DFT results

CdI2-type titanium ditelluride, titanium-site indium, sublattice concentration 1/9
functional: LDA (VWN)
density of states within about 0.4 eV of the Fermi level: 0.564 states/eV per atom

trigonal SrPt$_{2}$O$_{6}$ [P$\bar{3}$1m], neutral platinum vacancy, 27-site supercell
functional: optB88-vdW
density of states within about 0.4 eV of the Fermi level: 0.866 states/eV per atom

orthorhombic TiNiSi [Pnma], neutral Si-on-Ni antisite, 24-atom cell
functional: r²SCAN
density of states within about 0.4 eV of the Fermi level: 0.541 states/eV per atom

Zr4AuIn3 [P4/mmm], neutral In vacancy (site 1 of 2), 32-atom cell
functional: GGA-PBEsol
density of states within about 0.4 eV of the Fermi level: 0.742 states/eV per atom

BaCuAs [P63/mmc], neutral F interstitial, 24-atom cell
functional: HSE
density of states within about 0.4 eV of the Fermi level: 0.156 states/eV per atom

AuInSn [F-43m], Hg substituting for In, 1 in 8
functional: SG4
remark: doubtful
density of states within about 0.4 eV of the Fermi level: 0.343 states/eV per atom

trigonal Hf$_{3}$NbAl$_{2}$C$_{2}$ [P3m1], aluminum-site germanium (next to 6 Al, 3 Hf and 3 Nb), sublattice concentration 1/8
functional: MS-B86bl
density of states within about 0.4 eV of the Fermi level: 0.308 states/eV per atom

cubic Ti$_{3}$Sn [Pm$\bar{3}$m], tin-site antimony, sublattice concentration 1/8
functional: r2SCAN+SOC
density of states within about 0.4 eV of the Fermi level: 1.340 states/eV per atom